Calculations on Pt<sub>2</sub>Nb<sub>8</sub>Ta<sub>3</sub> [P-1, #2] with r2SCAN yield an electronic density of states at the Fermi level N(E<sub>F</sub>) of 0.78 per eV per atom.